MgSc2Au4In (#166), (11-20) surface, 9.4 Å thick film
functional: HSE06
DOS near E_F (about ±0.2 eV): 0.479 states/eV per atom

Ti2Mo6Al (#12), (001) surface, 9.6 Å thick film
functional: PBEsol
DOS near E_F (about ±0.2 eV): 0.866 states/eV per atom